Simulation summary

Task: estimate the PET-OMat-S (machine-learned potential) result for the (010) surface of Sr3RuC4 (space group C2/m) (3.7 Å film).
Answer: surface energy σ 0.69 J m-2

Q: What does DFT (LDA) give for the (010) surface plane of Nb2VSe4 (space group C2/m, monoclinic) (slab thickness = 8.6 Å) (remark: not the ground state; doubtful: it includes the strain energy of another functional's geometry)?
A: The surface energy σ is 1.28 J m-2.

Task: estimate the rev-vdW-DF2 result for the (001) surface plane of Au4Cu4Ge (space group I4/mmm, tetragonal) (slab thickness = 5.7 Å) (remark: doubtful: it includes the strain energy of another functional's geometry).
Answer: surface energy σ 1.21 J m-2

Q: What does HSE03 give for the (010) surface plane of In2GaP2As (space group Cm, monoclinic) (slab thickness = 8.2 Å) (remark: doubtful: it includes the strain energy of another functional's geometry)?
A: The surface energy σ is 0.61 J m-2.

Q: What does DFT-PBEsol give for the (10-10) surface plane of Sc3RhGa3Si2 (space group P-62m, hexagonal) (slab thickness = 11.3 Å)?
A: The surface energy σ is 1.51 J m-2.

Task: estimate the MS1 result for the (001) surface plane of Ni2B (space group Pnma, orthorhombic) (slab thickness = 12.5 Å) (remark: doubtful: it includes the strain energy of another functional's geometry).
Answer: surface energy σ 2.43 J m-2

Task: estimate the r2SCAN+D3(BJ) result for the (100) surface of Ca2ZnO3 (space group Cmc21) (11.2 Å film).
Answer: surface energy σ 1.05 J m-2

Q: What does DFT-PBEsol give for the (11-20) surface plane of InAl3P2As2 (space group R3m, rhombohedral) (slab thickness = 10.0 Å)?
A: The surface energy σ is 0.79 J m-2.

Q: What does r2SCAN+rVV10 give for the (100) surface plane of Ni6SnSe2 (space group I4mm, tetragonal) (slab thickness = 7.3 Å) (remark: doubtful: it includes the strain energy of another functional's geometry)?
A: The surface energy σ is 1.54 J m-2.

Task: estimate the r2SCAN+SOC result for the (001) surface of Hf2TaGe6 (space group C222) (20.7 Å film) (remark: doubtful: it includes the strain energy of another functional's geometry).
Answer: surface energy σ 1.68 J m-2

Task: estimate the optB88-vdW result for the (010) surface plane of Y2Rh2Zn (space group Immm, orthorhombic) (slab thickness = 11.6 Å) (remark: doubtful: it includes the strain energy of another functional's geometry).
Answer: surface energy σ 1.71 J m-2

Task: estimate the MACE-MPA-0 (machine-learned potential) result for the (10-10) surface of SrNiSi2 (space group R-3m) (6.7 Å film).
Answer: surface energy σ 1.13 J m-2

Q: What does PET-OMat-S (machine-learned potential) give for the (110) surface plane of CoPt2 (space group I4/mmm, tetragonal) (slab thickness = 9.6 Å)?
A: The surface energy σ is 2.16 J m-2.

Task: estimate the PET-MAD-S 1.6 (machine-learned potential) result for the (110) surface plane of RhPd5 (space group P4/mmm, tetragonal) (slab thickness = 7.7 Å).
Answer: surface energy σ 1.90 J m-2

Q: What does DFT-r2SCAN give for the (110) surface of Zn2SeTe (space group I-42d) (6.2 Å film)?
A: The surface energy σ is 0.38 J m-2.

Q: What does r2SCAN+D4 give for the (010) surface plane of CdZn2Te3 (space group Imm2, orthorhombic) (slab thickness = 19.7 Å)?
A: The surface energy σ is 0.40 J m-2.